Computed values

When a neutral K atom interacting with a neutral Pt atom in vacuum (lowest electronic state found, relative to the separated-atom limit) is calculated with scalar-relativistic PBE0 (remark: not checked against measurements), the interaction energy (0.3 Å apart) is 8502.1 eV, the interaction energy (0.35 Å apart) is 5708.9 eV, the interaction energy (0.4 Å apart) is 3941.8 eV, the interaction energy (0.45 Å apart) is 2781.5 eV, the interaction energy (0.5 Å apart) is 2011.5 eV and the interaction energy (0.6 Å apart) is 1123.8 eV.